At the r2SCAN ΔSCF level, an O atom (of a hydroxyl; neighbours Ga at 1.89 Å (which has 4 O), Zn at 2.03 Å (4 O); H at 0.969 Å; 0.97 Å from the defect) at interstitial H (charge -1; as a hydroxyl; nearest metals Ga at 2.5 Å, Zn at 2.6 Å, Ga at 2.7 Å, Zn at 2.7 Å and Zn at 2.7 Å) in amorphous Ga-Zn-O with Ga:Zn = 1:2 (remark: a learned potential made the glass; metals trap two of the electrons, and in HSE06 such forms are almost never as stable as charge +1; without the cell's charged background, about 0.2 eV higher per unit of positive charge) shows an O 1s binding energy relative to the average for oxygen in the defect-free film of 1.43 eV.

At the r²SCAN level, an O atom (bonded to 1 In, 1 Ga and 1 Zn; 3.72 Å from the defect) at an O vacancy with one H 2.2 Å away (charge -1; as H on metal; the missing O was bonded to 1 In, 1 Ga and 2 Zn; the metals nearest to the vacant site are Zn at 1.4 Å, Ga at 1.5 Å, Zn at 2.0 Å, In at 2.4 Å and Zn at 3.4 Å) in In-Ga-Zn oxide (amorphous, 4:2:3 metal atomic ratio) (remark: such values missed their lab check; a learned potential made the glass; it may ionize in a larger cell; metals trap two of the electrons, and in HSE06 such forms are almost never as stable as charge +1) shows a ¹⁷O QCC (C_Q) of 4.29 MHz and a η (EFG) of 0.72.

At the PW6B95-D3(BJ)//ωB97X-D3(BJ) level, the reactant-side complex (gas-phase ligand exchange, ZrHF3 + AlH3 → ZrH2F2 + AlH2F) (S = 0) (remark: not checked against measurements) shows a H(298 K) − ΣH(free reactants, 298 K) of -148.0 kJ mol⁻¹.

At the rev-vdW-DF2 level, the band of the torsion of CH3 bonded to C (one mode per cell) at the reacting site after the step N-H* + Mo(NtBu)2(NMe2)2 → N-Mo(NtBu)2(NMe2)* + HNMe2 on β-Si3N4(0001) with NH2 and NH coverages of 6.0 and 6.0 nm⁻² (cell covering 1.5 square nanometres) (remark: such values missed their lab check in r2SCAN+rVV10; the product may have lower forms) shows a harmonic wavenumber of 270 1/cm.

At the r²SCAN level, CuPd (Pm-3m) (under uniaxial tension along [100], all other stress components relaxed) shows an elastic strain energy per atom under a tensile strain of 1% of 0.2 meV per atom and an elastic strain energy per atom under a tensile strain of 2.5% of 1.3 meV per atom.

At the PBEsol on HSE06 geometries level, Cr on Ti's site in rutile TiO2 (P42/mnm) (charge +1, spin 1/2, about C1 symmetry, nucleus: Ti with 6 O at 1.92 to 2.00 Å, 2.96 Å from the atom with the most spin) (remark: not checked against measurements) shows a quadrupole coupling constant eQV_zz/h for titanium-47 of -20.8 MHz.

At the optB88-vdW//rev-vdW-DF2 level, Ru(CO)4 on the CO-modified RuAl(100) slab (aluminum termination, initial CO surface density 7.4 per nm²) (1.07 nm² of surface per periodic cell) (remark: the same calculation in rev-vdW-DF2 missed its lab check on clean surfaces; an adsorbed state may be short-lived) shows a binding energy to the surface (negative if bound) of -2.53 eV.

According to RPBE on r2SCAN geometries, solute Rh atoms in ruthenium monosilicide (Pm-3m) (chemical potentials bounded by the elemental phases or spontaneous vacancy formation, competing compounds not considered) (remark: the same calculation in r2SCAN missed its lab check; this route is in doubt) has an equilibrium E_a for Ru-vacancy-assisted diffusion from the ground-state site, Ru-rich of 4.62 eV, an equilibrium E_a for Si-vacancy-assisted diffusion from the ground-state site, Ru-rich of 3.92 eV, an equilibrium E_a for Ru-vacancy-assisted diffusion from the ground-state site, Si-rich of 4.15 eV and an equilibrium E_a for Si-vacancy-assisted diffusion from the ground-state site, Si-rich of 5.33 eV.

According to DD-r2SCAN, the P_N–Ca_Ga complex in gallium mononitride (spin magnetic moments of 1 and 0 μB in charge states +2 and +1, respectively, metastable in charge state +2) (remark: it has rearranged away from the named sites; one charge is never the lowest (negative U)) has a (2+/+) double donor level above the valence band of 0.29 eV and a (2+/+) double donor level below the conduction band of 3.40 eV.

According to rev-vdW-DF2 with HSE06 band edges, Gd on Al's site in Al2SbAs (P-4m2) (an ordered alloy, with the pure elements as reservoirs) (remark: the guest's 4f shell is frozen; not checked against measurements) has an energy of defect formation with the Fermi level at the gap centre of 0.07 eV and a most stable charge state with the Fermi level at midgap of 0.00 e.

At the PBE0-D3(BJ)/SMD//B3LYP-D4 level, the aqueous cleavage of the Si-N bond of Si(NH2)3-NH2 (a cluster model of silicon nitride) by water (2 further explicit waters, in pure water, associative path) (remark: this method missed its lab check; the change with temperature is unreliable; ωB97M-V's Si-N barriers are far below those from measured etch rates) shows a log10 of the pseudo-first-order Eyring rate constant per bond in s⁻¹ at 80 °C in pure water of 0.2 and a log10 of the pseudo-first-order Eyring rate constant per bond in s⁻¹ at 160 °C in pure water of 1.0.

At the PBEsol ΔSCF on r2SCAN geometries level, the V_C–Ga_Si complex in 4H-carborundum (P63mc) (4H polytype, charge -1, on the C site with 4 Si at 1.89 Å and the Si site with 4 C at 1.89 to 1.90 Å, atom: C with 3 Si at 1.85 to 1.89 Å and 1 Ga at 2.08 Å, 2.1 Å from the defect) (remark: such values missed their lab check) shows a ΔE_B(C 1s) relative to the same site in the perfect lattice of -0.62 eV and a C 1s core-level binding energy shift relative to the average over C sites in the perfect crystal of -0.59 eV.

At the PBEsol ΔSCF on r2SCAN+rVV10 geometries level, a surface Ta atom (bonded to 5 N, and to F of the adsorbate; 0.7 Å below the adsorbate-free surface's top heavy atom; one of 3 alike) beside intact adsorbed SiF4 on bare, distorted (100) surface of cubic TaN (adsorption density 0.65 nm⁻²) (remark: its lab check passed, but had no case like this; the thin slab distorts; the surface is metastable, as it has a lower form; partly dissociated, with a bond stretched by over 18%; the slab is probably too thin, so it may be 0.4 eV off; its calibration, in a metal, may not carry over) shows a Ta 4f7/2 core-level binding energy relative to E_F (calibrated against one experimental peak) of 23.86 eV.

At the ωB97M-V/SMD//B3LYP-D4 level, the aqueous cleavage of the Si-H bond of SiH2(CH3)-H (a cluster model of hydrogen-rich SiC or SiCO) by F⁻ (associative attack at 1 molar etchant, with 3 more water molecules included explicitly) (remark: this method missed its lab check) shows a ΔE_el(separated reactants → reactant complex) of -15.2 kJ mol⁻¹, an electronic energy of the first saddle point (Si–F bond formation) measured from the separated reactants of 15.7 kJ mol⁻¹, an electronic energy change on forming the intermediate adduct from the isolated reactants of 4.7 kJ mol⁻¹, an electronic energy at the second saddle point (breaking Si···H bond, transfer of H) with the separated reactants taken as zero of 62.1 kJ mol⁻¹ and a ΔE_elec of the product complex vs. separated reactants of -53.3 kJ mol⁻¹.

At the r2SCAN+rVV10//rev-vdW-DF2 level, the surface reaction H2O_ads → OH_ads + H_ads on Ir(111) with 2.9 × 10¹⁴ cm⁻² of preadsorbed PF3 (1.03 nm² of surface per periodic cell) (remark: the same calculation in rev-vdW-DF2 missed its lab check on clean surfaces' barriers; any barrier to entering the layer is left out) shows a transition-state level on the energy profile, with the gas-phase reactant as zero of 0.16 eV.

At the PBEsol + Landauer transport level, Ni at the Σ9 (114)[1-10] symmetric tilt grain boundary in fcc Rh (substitutional solute on the Rh site, 3.26 atoms nm⁻²) (remark: the same calculation in r2SCAN missed its lab check on pure metals' clean boundaries; what a magnetic solute adds depends strongly on the functional; the functionals differ on the solute's moment; may not be converged; its magnetic state is unsure) shows an impurity-induced excess boundary resistance (resistance × area) of 0.003 fΩ m², an area-specific resistance of 0.422 fΩ m², a mean electron reflection probability of 49.8 % and an area-normalized Landauer conductance of 1.182 ×10¹⁵ S/m².